DFT results

* Rb2AuIBr6 (P21/c), 197Au Mössbauer spectrum: r²SCAN+rVV10 quadrupole splitting (Au) 0.55 mm/s, field gradient Vzz (Au) 5.14 ×10²¹ V/m², field gradient's asymmetry (Au) 0.07
* Al4PdIr2La (R-3m), 193Ir Mössbauer spectrum: r2SCAN meta-GGA quadrupole splitting (Ir) 0.46 mm/s, field gradient Vzz (Ir) 3.00 ×10²¹ V/m², field gradient's asymmetry (Ir) 0.00
* Ag2PdIrBa6 (R3), 193Ir Mössbauer spectrum: r2SCAN meta-GGA quadrupole splitting (Ir) -0.16 mm/s, field gradient Vzz (Ir) -1.04 ×10²¹ V/m², field gradient's asymmetry (Ir) 0.00
* IrSrN (P4_2/mmc), 193Ir Mössbauer spectrum: r2SCAN meta-GGA quadrupole splitting (Ir) -8.61 mm/s, field gradient Vzz (Ir) -55.8 ×10²¹ V/m², field gradient's asymmetry (Ir) 0.05